Calculated properties

compound; space group; system; method; remark; result
Au2ZnSnO4; P-3m1; -; MACE-MPA-0 (machine-learned potential); -; formation energy -0.9 eV atom⁻¹
Cr₂OSe; P-4m2, no. 115; -; LDA; not the ground state; net spin moment 1.4 μ_B/atom
In2PAs; P-4m2; +1.6% biaxial strain in the (110) plane; PET-MAD-S 1.6+D3(BJ) (machine-learned potential); -; lowest Γ-point phonon frequency excluding acoustic modes (imaginary reported as negative) 61.13 cm-1
galena (PbS); Fm-3m; -1.5% uniaxial strain along [001]; PBE; -; lowest Γ-point phonon frequency excluding acoustic modes (imaginary reported as negative) 55.03 cm-1